r2SCAN meta-GGA run on Ba-Ag compound BaAg2 in P6/mmm, (11-20) slab, 7.2 Å thick film finished: surface energy σ = 0.66 J/m2
r²SCAN+D4 run on sodium silver thallium fluoride (NaAgTl2F6) in R3, O on the F site (2-fold site), substituted fraction x = 1/18 (remark: doubtful: it includes the strain energy of another functional's geometry) finished: substitutional energy = 2.65 eV
HSE06 hybrid DFT run on IrSiTe in P21/c, (100) slab, 11.5 Å thick film finished: calculated energy band gap = 0.76 eV
DFT (PBEsol) run on SrCa4O5 in C2/m, (010) surface, 3.4 Å film finished: EA = 1.35 eV
HISS run on magnesium cadmium zinc oxide (Mg2CdZnO4) in Cm finished: calculated direct band gap = 3.629 eV
HSE06+D3(BJ) run on CrTe2I in C2/m, neutral Cr vacancy, 24-atom cell, from the pure elements (remark: doubtful: it includes the strain energy of another functional's geometry) finished: ΔE_f = 3.30 eV
PET-OMAD-S (machine-learned potential) run on Ag6ZnGa5 in C2/m, (010) surface, 8.7 Å film finished: surface energy σ = 0.86 J/m2
r2SCAN meta-GGA run on titanium nitride (Ti4N3) in I4/mmm, C on the N site (site 2 of 2), x_C = 6.67% finished: DOS near E_F (about ±0.4 eV) = 0.535 states/eV per atom
AM05 run on InAuPt2La3Mg2 in Amm2, (010) slab, 13.2 Å thick film finished: calculated energy band gap = 0.00 eV
HSE06 hybrid DFT run on RhPd4Ni4, (100) film, about 8 Å thick (on the ordered crystal's own axes), with Pt for the outermost Ni finished: calculated energy band gap = 0.00 eV
r2SCAN meta-GGA run on Ru-Co-Cu-Al compound RuCoCu2Al4 in P4mm, Zn on the Al site (next to 6 Al, 4 Co and 4 Cu), substituted fraction x = 1/16 finished: substitutional energy = 0.86 eV
r2SCAN meta-GGA run on V-Cr-Pd compound VCrPd14 in P4/mmm, neutral Pd vacancy (site 2 of 5), 32-atom simulation cell, with respect to the elemental phases finished: ΔE_f = 1.28 eV
r2SCAN meta-GGA run on calcium copper oxide (CaCu2O3) in Pmmn, Rh on the Cu site, x_Rh = 12.5% finished: DOS near E_F (about ±0.4 eV) = 0.399 states/eV per atom
HSE06 hybrid DFT run on AlHf2N MAX phase, (10-10) slab, 13.7 Å thick film (remark: doubtful: it includes the strain energy of another functional's geometry) finished: surface energy σ = 2.60 J/m2
HSE06 hybrid DFT run on zirconium gallium tin nitride (Zr4GaSnN2) in P-6m2, neutral N vacancy, supercell of 32 atoms finished: DOS near E_F (about ±0.4 eV) = 0.398 states/eV per atom
r2SCAN meta-GGA run on lead iron hafnium oxide (PbFe2HfO6) in Pmn21, (010) slab, 11.1 Å thick film (remark: not the ground state) finished: surface energy σ = 0.70 J/m2
DFT (PBEsol) run on Ti3Ni4Zn in C2/m finished: DOS near E_F (about ±0.4 eV) = 0.972 states/eV per atom
r2SCAN meta-GGA run on W-Mo compound W4Mo3 in C2/m, (001) slab, 15.6 Å thick film finished: surface energy σ = 4.02 J/m2
HISS run on tantalum molybdenum sulfide (Ta2Mo3S10) in Cm, isolated sheet, 1-layer finished: DOS near E_F (about ±0.2 eV) = 0.208 states/eV per atom
r2SCAN meta-GGA run on Sc-Cu-In compound ScCuIn in P-62m, (10-10) slab, 6.3 Å thick film finished: DOS near E_F (about ±0.2 eV) = 0.828 states/eV per atom
r2SCAN meta-GGA run on monoclinic WO3 in P21/c, Na on the W site (site 2 of 2), substituted fraction x = 1/8 (remark: doubtful) finished: substitutional energy = 13.26 eV
HISS run on barium hafnium titanium oxide (Ba3HfTi2O9) in P-3m1, vanadium on the Ti site, substituted fraction x = 1/4 (remark: doubtful: the cell's symmetry or starting geometry may have kept it from a lower structure) finished: calculated widest gap in the density of states around E_F = 3.440 eV, calculated gap between the highest occupied and lowest unoccupied levels = 3.440 eV
DFT (PBEsol) run on Mn-Pd-Ni compound Mn2PdNi9 in P4/mmm, Fe on the Mn site, x_Fe = 12.5% finished: DOS near E_F (about ±0.4 eV) = 1.297 states/eV per atom, degree of spin polarisation around E_F = -15.75 %, total spin moment m_s of the cell = 45.95 Bohr magnetons, largest single-site spin moment (m_max) = 3.104 Bohr magnetons
r2SCAN meta-GGA run on Ag4In2B2PSe7 in P1, close pair finished: calculated widest gap in the density of states around E_F = 0.927 eV, calculated gap between the highest occupied and lowest unoccupied levels = 0.000 eV